Within r²SCAN, NaCe3GeS7 in P6_3, no. 173 is found to have a bulk modulus B0 of 63 GPa.

Within r²SCAN, BaCr6S8 in R-3, no. 148 is found to have a logarithmic volume derivative of the magnetic moment of 0.47 and a bulk modulus of elasticity of 53.4 GPa.

Within r2SCAN+rVV10, Y2PTe in P63/mmc is found to have a C11 of 137 GPa, a C12 of 45.2 GPa, a C13 of 53.6 GPa, a C33 of 145 GPa and a C44 of 68.2 GPa.

Tl2PdPt3S6 in P-3m1, no. 164 was studied in HSE, where its calculated VBM–CBM gap equals 0.8 eV.